- LaPtGe3 (space group P2/m), (100) surface, 17.0 Å film: HSE06 (remark: doubtful: it includes the strain energy of another functional's geometry) surface formation energy 1.1 J/m²